Computed values

Q: What does r2SCAN + T-matrix and Boltzmann transport give for Re on In's site in zinc-blende InP (F-43m) (neutral, 1e20 defects/cm³) (remark: this method missed its lab check)?
A: The mean phonon-defect scattering rate from the mass change alone (0.5 THz) is 0.022 ns⁻¹, the mean phonon-defect scattering rate from the mass change alone (1 THz) is 0.65 ns⁻¹, the mean phonon-defect scattering rate from the mass change alone (1.5 THz) is 16 ns⁻¹, the mean phonon-defect scattering rate from the mass change alone (2 THz) is 21 ns⁻¹ and the mean phonon-defect scattering rate from the mass change alone (3 THz) is 12 ns⁻¹.

Task: estimate the r2SCAN+rVV10 result for Si₂Cl₆ on Ir(111) precovered with 0.25 ML O in fcc sites, (2×2) cell (0.98 intact molecules per nm²) (remark: not checked against measurements; at best metastable, as a reacted form is lower in r2SCAN+rVV10).
Answer: adsorption energy (negative if bound) -0.99 eV

Q: What does transition-state theory on r2SCAN+rVV10 give for the reaction RuCp2 → C10H9Ru* + H* (by C-H scission; RuCp2 = bis(cyclopentadienyl)ruthenium) at a full inhibitor layer of butanal (bound by butanal → C4H7O* + ½ H2; 3.8 per nm²), less one molecule per cell, on bare Ru(0001) (1.57 nm² cell, gas at 10 Pa) (remark: not checked against measurements; assumes that the H is carried off; the inhibitors move aside, over an unknown barrier; with estimated vibrations)?
A: The log10 of the net rate per site in s⁻¹, ignoring competing reactions (150 °C) is 4.2, the log10 of the net rate per site in s⁻¹, ignoring competing reactions (250 °C) is 4.2 and the log10 of the net rate per site in s⁻¹, ignoring competing reactions (350 °C) is 4.1.

Q: What does scalar-relativistic r2SCAN give for a pair of neutral N and Ru atoms in vacuum (Ru → N (at rest), vs. E_lab, classical scattering on the repulsive part of V(r), lowest state found) (remark: not checked against measurements)?
A: The nuclear stopping cross section (at 822 eV) is 412 eV Å², the nuclear stopping cross section (at 2465 eV) is 785 eV Å², the nuclear stopping cross section (at 8216 eV) is 1320 eV Å² and the nuclear stopping cross section (at 24647 eV) is 1770 eV Å².

Q: What does r2SCAN+rVV10 give for a top Hf atom (originally bonded to 6 F) carrying 1 hfac (the surface has 1 F fewer) on HfOF₂ (amorphous) (1.39 nm² surface cell) (remark: a state may be metastable; one site of one small amorphous model)?
A: The Bader charge of the Hf atom is 2.90 e, the total Bader charge of the ligands is -0.64 e, the outward displacement of the Hf atom is 0.11 Å, the length of the Hf atom's shortest bond to the surface is 2.05 Å and the number of the Hf atom's remaining bonds to the surface is 5.

Task: estimate the r2SCAN+rVV10 result for a short-circuited Mo(110)/Hf₀.₅Zr₀.₅O₂(001)/Mo(110) capacitor with a polar Pca2_1 film (8 cation planes thick, ordered alloy, bcc Mo strained to fit the film, abrupt single-domain model, polarization counted from cubic fluorite, with Y in place of all the outermost cations and 1/2 O removed for each outermost cation at its top interface, polarized away from the top interface, planes counted from the interface that the polarization points away from) (remark: not checked against measurements).
Answer: mean cation Bader charge in cation plane 7 2.66 e and mean cation Bader charge in cation plane 8 2.33 e

Q: What does transition-state theory on HSE06-D3(BJ)//r2SCAN+rVV10 give for the reaction O-H* + HfCp2Me2 → O-Hf(C5H5)2Me* + CH4 (HfCp2Me2 = bis(cyclopentadienyl)dimethylhafnium) at a full inhibitor layer of acetylacetone (enol) (bound by Hacac + OH* → C5H7O2* + H2O; 3.3 per nm²) on non-crystalline HfO₂ with 6.7 surface OH groups per square nanometer (lateral cell area 1.19 nm², under 10 Pa of gas) (remark: not checked against measurements; a spectator ligand has slipped on or left its metal; a surface atom is drawn up, over an unknown barrier; an unconfirmed saddle; one patch of a glass that a learned potential made; with estimated vibrations)?
A: The log10 of the net rate per site in s⁻¹, ignoring competing reactions (150 °C) is -24.0, the log10 of the net rate per site in s⁻¹, ignoring competing reactions (250 °C) is -19.9 and the log10 of the net rate per site in s⁻¹, ignoring competing reactions (350 °C) is -17.2.

Q: What does harmonic transition-state theory on optB88-vdW//rev-vdW-DF2 give for the reaction TiI4* + Si* → TiI3* + SiI* on Si/Ti-terminated C54-TiSi2(131) (axes a < b < c) (remark: the same calculation in rev-vdW-DF2 missed its lab check on barriers; the surface itself rearranges; close to its periodic image, so may depend on the cell's size)?
A: The log10 of the backward rate constant in s⁻¹ (300 °C, per site at unit coverages) is 7.0.

Task: estimate the DFT-r2SCAN result for an In atom (with a share of the trapped electrons; neighbours O at 2.10, 2.12, 2.20, 2.30 and 2.39 Å; nearest metal In at 3.15 Å; 2.09 Å from the defect) at an O vacancy (charge 0; the missing O was bonded to 3 In; nearest metals In at 1.7 Å, In at 2.1 Å, In at 2.1 Å, In at 3.1 Å and In at 3.6 Å) in amorphous In-Ga-Zn oxide (In:Ga:Zn = 10:1:1) (remark: not checked against measurements; a learned potential made the glass; with the core hole its sign may differ).
Answer: initial-state In 1s binding-energy shift (relative to its element's mean in the defect-free film) 0.51 eV and initial-state In 1s binding-energy shift (relative to the same atom without the defect) 0.51 eV

Q: What does r2SCAN on HSE06 geometries give for C on N's site next to C on N's site in beta-Si3N4 (P63/m) (charge -1, spin 1/2, on the N site with 3 Si at a mean 1.73 Å and the N site with 3 Si at a mean 1.73 Å, about C3h symmetry, nucleus: Si with 4 N at 1.73 to 1.74 Å, 4.35 Å from the atom with the most spin, mean of 6 alike) (remark: this charge is never the stable one; the isotropic part lacks core polarization)?
A: The isotropic ²⁹Si hyperfine coupling a is -1.30 MHz and the axial ²⁹Si hyperfine coupling b (A∥ = a + 2b) is -0.18 MHz.

Q: What does PBE0-D3(BJ)//ωB97X-D3(BJ) give for the ionizing collision of an electron with a free AlFCl molecule producing AlCl + F⁺ + 2e (remark: not checked against measurements)?
A: The thermochemical threshold energy at 0 K is 22.03 eV.

Q: What does r2SCAN+rVV10 give for a shorted VN/BaTiO₃/VN ferroelectric capacitor (tetragonal P4mm film, all layers (001)-oriented) (17 cation planes thick, ending in TiO2, rock-salt VN strained to fit the film, abrupt single-domain model) (remark: not checked against measurements)?
A: The out-of-plane strain in the film's middle (relative to the bulk at the same in-plane lattice) is -0.2 % and the mean out-of-plane polar cation-anion offset in the bulk is 0.14 Å.

Task: estimate the RPBE//rev-vdW-DF2 result for MoI3 adsorbed on Mo/N-terminated β-Mo2N(001) (remark: the same calculation in rev-vdW-DF2 missed its lab check on binding energies; some starts fell apart, so it may be short-lived).
Answer: harmonic free energy of adsorption at 10 Pa (200 °C) -1.89 eV, harmonic free energy of adsorption at 10 Pa (300 °C) -1.60 eV and harmonic free energy of adsorption at 10 Pa (400 °C) -1.32 eV

Task: estimate the B2GP-PLYP-D3(BJ)//ωB97X-D3(BJ) result for the gas-phase dissociative ionization e⁻ + SiMe2I → SiMeI + CH3⁺ + 2 e⁻ (remark: not checked against measurements).
Answer: thermochemical threshold energy at 0 K 12.19 eV

Q: What does optB88-vdW//rev-vdW-DF2 give for N-adatom-covered hexagonal MoSi₂(101̄1) (Si-terminated) (surface cell area 1.07 nm²) (remark: not checked against measurements; the surface itself rearranges; lies above a mixture of thinner and denser layers in rev-vdW-DF2)?
A: The mean formation energy per adsorbate (5.6 per nm², against N2(g)) is -0.72 eV, the mean formation energy per adsorbate (7.5 per nm², against N2(g)) is -0.81 eV, the mean formation energy per adsorbate (9.4 per nm², against N2(g)) is -0.97 eV, the mean formation energy per adsorbate (11.2 per nm², against N2(g)) is -1.01 eV and the mean formation energy per adsorbate (13.1 per nm², against N2(g)) is -1.05 eV.

Task: estimate the DFT-PBEsol result for wz-AlN:Li,Si with 12.5% Li and 25% Si as percentages of all cation sites (σ = 0, monodomain, single SQS configuration, Al₃₀Si₁₂Li₆N₄₈) (remark: the same calculation in r2SCAN+rVV10 missed its lab check).
Answer: piezoelectric constant d33 7.0 pm/V, piezoelectric constant d31 -2.8 pm/V, piezoelectric constant d15 -2.8 pm/V and piezoelectric constant d33,f of a clamped film (along c) 5.27 pm/V